- intermetallic TiMo2Mn (F-43m), on the lattice of WMo2Mn: HSE06 hybrid DFT frequency of the lowest Γ-point optical mode (negative values denote imaginary frequencies) 204.8 cm-1
- intermetallic HfIrCu (Cmcm), +0.8% biaxial strain in the (010) plane: r2SCAN meta-GGA frequency of the lowest Γ-point optical mode (negative values denote imaginary frequencies) 85.19 cm-1